Calculated properties

At the r²SCAN level, BaScPt2Zn (I-4m2) shows a shortest Pt–Zn distance of 2.68 angstrom, a shortest Sc–Pt distance of 2.68 angstrom and a shortest Ba–Pt distance of 3.35 angstrom.